With r2SCAN+rVV10, we obtain for AuGaI3Br (space group P1) a nearest neighbours (Ga–Br) of 2.31 Å, a nearest neighbours (Ga–I) of 2.52 Å and a nearest neighbours (Au–I) of 2.59 Å.
Calculations on MgGa4O7 (space group C2/c, #15) with DFT-r2SCAN yield a nearest neighbours (Ga–O) of 1.80 Å and a nearest neighbours (Mg–O) of 2.01 Å.
Calculations on ReTcS4 (space group P-1, #2) with r2SCAN+rVV10 yield a nearest neighbours (Tc–S) of 2.30 Å and a nearest neighbours (Re–S) of 2.33 Å.
With DFT-r2SCAN, we obtain for CaLaFe2O6 (space group Pmn2_1, #31) a nearest neighbours (Fe–O) of 1.90 Å, a nearest neighbours (Ca–O) of 2.36 Å and a nearest neighbours (La–O) of 2.44 Å.
With r2SCAN+U, we obtain for Sr(VO)2(PO4)2 (space group Fdd2, #43) a nearest neighbours (P–O) of 1.54 Å, a nearest neighbours (V–O) of 1.62 Å and a nearest neighbours (Sr–O) of 2.46 Å.
With DFT-r2SCAN, we obtain for Mn3Sn2 (space group Pnma, #62) a nearest neighbours (Mn–Sn) of 2.67 Å and a nearest neighbours (Mn–Mn) of 2.72 Å.
With r2SCAN+rVV10, we obtain for TaWTe4 (space group Pmn2_1, #31) a nearest neighbours (W–Te) of 2.72 Å and a nearest neighbours (Ta–Te) of 2.76 Å.
With r2SCAN+U+rVV10, we obtain for Tl2NiI4Br2 (space group C2/m, #12) a nearest neighbours (Ni–Br) of 2.52 Å, a nearest neighbours (Ni–I) of 2.76 Å and a nearest neighbours (Tl–Br) of 3.20 Å.